DFT results

Crystal & Case & Theory & Remark & Result \\
\hline
polar o-phase (Pca21) HfO$_2$ (011) film with 8 layers of metal ions and vacuum on both sides & polar c axis, 1 O replaced with Cl (2 Cl per O) on each face of a 37 Å² surface cell & r2SCAN+rVV10 & not checked against measurements; it may have no barrier to the lower form; only metastable & cation interlayer distance d_1,2, counted from the positive polar face 1.523 angstrom; cation interlayer distance d_2,3, counted from the positive polar face 1.928 angstrom; cation interlayer distance d_3,4, counted from the positive polar face 1.745 angstrom; cation interlayer distance d_4,5, counted from the positive polar face 1.829 angstrom; cation interlayer distance d_5,6, counted from the positive polar face 1.736 angstrom; cation interlayer distance d_6,7, counted from the positive polar face 2.020 angstrom \\
bare Co(0001) & ordered monolayer of the amine C12H27N (R-NH2 → RNH2*, R = dodecyl), 4.76 molecules per nm², 1 per cell & rev-vdW-DF2 & this kind of calculation missed its lab check; such tilts were far too large & off-normal tilt of the molecular chains 34 ° \\
gaseous acetaldehyde (MeCHO) & C atom (bonded to H, O and C), isolated molecule & HSE06 ΔSCF on r2SCAN+rVV10 geometries & - & C 1s XPS binding energy on the vacuum scale with single-line experimental calibration 294.16 eV; C 1s XPS peak shift in binding energy, referenced to C with 4 bonded H neighbours in CH$_4$ vapour 3.32 eV \\
amorphous In-Ga-O with In:Ga = 1:2 & O atom (neighbours Ga at 1.83 Å (which has 5 O), Ga at 1.90 Å (5 O), In at 2.11 Å (4 O); 3.2 Å from the defect) at an O vacancy (charge +1; the missing O was bonded to 1 In and 3 Ga; nearest metals Ga at 2.1 Å, In at 2.1 Å, Ga at 2.2 Å, Ga at 2.4 Å and Ga at 3.2 Å) & LAK on r2SCAN geometries & a learned potential made the glass; it may ionize in a larger cell; this form is never the stable one in HSE06 & s-channel spin population in the atom's projector augmented-wave sphere 0.009 electrons; l = 1 projected spin population in the atom's PAW augmentation sphere 0.061 electrons \\